Relaxed structures from a DFT study of interstitial Co in Al2O3 (R-3c)

They can include metastable forms, forms that only their symmetry keeps from distorting, and reference structures, such as a clean host or a free molecule. Many lattices were held, and may come from another functional. Learned potentials proposed many of the starting structures, and made any amorphous part.

A supercell with the defect (76 Al, 1 Co and 114 O atoms, charge +2, net moment 1 μB), relaxed in HSE06:
191
Lattice="4.7596 10.9917 -4.3321 7.1393 -9.6178 -4.3321 -11.8989 -1.374 -4.3321" pbc="T T T"
Al -0.003 -0.001 -11.065
Al 4.773 -0.024 -10.766
Al 0.001 -2.747 -10.589
Al -2.372 1.375 -10.585
Al 2.363 1.406 -10.57
O -0.923 -4.116 -9.751
O 1.656 -2.86 -9.754
O 1.481 -0.002 -9.764
O -3.109 -5.38 -9.748
O -3.106 -2.859 -9.741
O -0.721 -1.26 -9.746
O 4.045 -1.292 -9.685
O -3.296 -0.001 -9.743
O 6.238 0.021 -9.689
O -0.718 1.263 -9.75
O 4.01 1.257 -9.701
O -3.105 2.857 -9.745
O 1.647 2.87 -9.748
O -0.924 4.125 -9.741
O -3.111 5.375 -9.747
Al -4.759 -5.5 -8.908
Al 0 -5.471 -8.91
Al -2.373 -1.377 -8.907
Al 2.364 -1.385 -8.889
Al 7.162 -1.387 -8.884
Al -4.758 2.753 -8.91
Al 0 2.751 -8.9
Al 4.759 2.765 -8.892
Al -2.359 6.795 -8.892
Al -4.774 -8.233 -8.421
Al -2.38 -4.124 -8.429
Al 2.379 -4.127 -8.419
Al -4.744 0.011 -8.44
Al -0.007 0.003 -8.421
Al 9.528 0.002 -8.417
Al -2.38 4.097 -8.419
Al 2.379 4.126 -8.42
Al -4.809 8.195 -8.421
Al 4.759 -0.002 -8.275
O -3.817 -9.628 -7.588
O -6.408 -8.356 -7.576
O -1.654 -8.373 -7.591
O -4.031 -6.762 -7.58
O 0.731 -6.749 -7.581
O -6.215 -5.491 -7.571
O -1.456 -5.499 -7.588
O 3.3 -5.5 -7.577
O -4.027 -4.244 -7.58
O 0.725 -4.231 -7.584
O 5.485 -4.24 -7.58
O -6.39 -2.632 -7.627
O -1.662 -2.637 -7.578
O 3.1 -2.641 -7.578
O 7.872 -2.639 -7.578
O -3.861 -1.372 -7.565
O 0.917 -1.373 -7.585
O 5.69 -1.384 -7.554
O 10.445 -1.374 -7.583
O -6.425 -0.082 -7.644
O -1.658 -0.114 -7.583
O 3.096 -0.113 -7.556
O 7.879 -0.116 -7.579
O -4.035 1.486 -7.574
O 0.726 1.485 -7.587
O 5.494 1.496 -7.558
O 10.253 1.487 -7.577
O -1.457 2.742 -7.577
O 8.067 2.748 -7.585
O -6.213 2.76 -7.585
O 3.304 2.755 -7.585
O -4.028 4.01 -7.579
O 0.729 4.007 -7.58
O 5.493 4.013 -7.586
O -6.405 5.616 -7.59
O -1.647 5.6 -7.577
O 3.116 5.608 -7.586
O 0.936 6.85 -7.573
O -3.818 6.874 -7.583
O -6.416 8.134 -7.58
O -3.969 9.679 -7.596
O -1.6 8.126 -7.517
Al -4.743 -2.78 -6.758
Al -7.142 1.413 -6.768
Al -7.138 -6.872 -6.738
Al -2.381 -6.859 -6.739
Al 2.377 -6.862 -6.731
Al 4.752 -2.768 -6.74
Al -0.007 -2.749 -6.744
Al 9.526 -2.747 -6.741
Al -2.38 1.374 -6.74
Al 2.365 1.389 -6.745
Al 7.161 1.378 -6.742
Al -4.763 5.49 -6.736
Al 0.01 5.48 -6.726
Al 4.764 5.501 -6.744
Al -7.153 -1.351 -6.563
Al -4.758 -5.506 -6.257
Al -0.001 -5.493 -6.258
Al 4.755 -5.501 -6.252
Al -2.377 -1.373 -6.264
Al 2.358 -1.378 -6.254
Al 7.154 -1.389 -6.251
Al -0.006 2.747 -6.255
Al -9.53 2.763 -6.27
Al -4.756 2.754 -6.26
Al 4.767 2.769 -6.256
Al 2.385 6.865 -6.256
Al 7.142 6.862 -6.265
Al 2.423 -9.614 -6.226
Al -2.377 6.831 -6.228
O -7.919 0.117 -5.479
O 4.048 -9.73 -5.41
O 1.64 -8.149 -5.428
O 6.417 -8.132 -5.407
O -0.924 -6.874 -5.425
O 3.833 -6.878 -5.414
O -3.108 -5.604 -5.416
O 1.648 -5.613 -5.414
O 6.403 -5.608 -5.41
O -5.486 -3.992 -5.406
O -0.731 -4.01 -5.42
O 4.026 -4.013 -5.41
O 6.215 -2.755 -5.412
O -7.987 -2.728 -5.401
O -3.323 -2.738 -5.408
O 1.452 -2.749 -5.412
O -10.229 -1.495 -5.418
O -0.734 -1.488 -5.419
O 4.025 -1.496 -5.438
O -5.55 -1.435 -5.4
O -3.103 0.11 -5.417
O 1.64 0.116 -5.417
O 6.423 0.113 -5.44
O -10.455 1.394 -5.423
O -5.701 1.369 -5.413
O -0.926 1.374 -5.413
O 3.829 1.385 -5.442
O -7.872 2.643 -5.42
O -3.115 2.628 -5.406
O 1.647 2.64 -5.418
O 6.419 2.641 -5.419
O -5.491 4.233 -5.417
O -0.732 4.232 -5.413
O 4.033 4.24 -5.416
O -3.306 5.484 -5.411
O 1.458 5.496 -5.414
O 6.219 5.499 -5.42
O -0.726 6.758 -5.405
O 4.034 6.761 -5.421
O 1.653 8.357 -5.421
O 6.428 8.365 -5.417
O 3.844 9.617 -5.417
Al 4.76 0.002 -4.722
Al 4.767 -8.241 -4.565
Al -2.365 -4.133 -4.575
Al 2.372 -4.125 -4.577
Al -9.581 0.036 -4.601
Al -4.711 0.049 -4.575
Al -0.009 -0.002 -4.579
Al -2.381 4.114 -4.566
Al 2.381 4.128 -4.579
Al 4.746 8.237 -4.576
Co -7.139 -1.374 -4.332
Al 2.387 -6.866 -4.088
Al -4.697 -2.784 -4.063
Al -0.007 -2.751 -4.1
Al 4.76 -2.765 -4.104
Al -7.16 1.449 -4.104
Al -2.366 1.381 -4.088
Al 2.357 1.387 -4.113
Al -0.001 5.49 -4.085
Al 4.761 5.503 -4.099
O 3.111 -5.378 -3.25
O -1.658 -2.86 -3.257
O 0.711 -1.262 -3.254
O -6.291 -0.02 -3.264
O 3.28 -0.021 -3.308
O 3.106 2.86 -3.26
O 3.112 5.385 -3.252
O 0.927 -4.114 -3.25
O 3.119 -2.843 -3.236
O -4.05 -1.252 -3.246
O -1.465 0.001 -3.247
O -4.049 1.252 -3.247
O 0.727 1.261 -3.243
O -1.655 2.857 -3.244
O 0.922 4.122 -3.25
Al -2.369 -1.379 -2.404
Al 2.336 -1.378 -2.438
Al -0.005 2.753 -2.409
Al -0.011 0.006 -1.928
